Simulation summary

1. Si_C substitutional defect near the SiO2-on-4H-SiC polar-face interfaces (model 3), 5.8 Å into the 4H-SiC from interface 2, the C face, (000-1), of 4H-SiC against SiO2, at a site bonded to 4 Si, Fermi level at the VBM of 4H-SiC, against Si and graphite: HISS (remark: one site in one model; not checked against measurements) formation energy (q = +2) 4.34 eV, formation energy (q = +1) 4.12 eV, formation energy (q = 0) 4.60 eV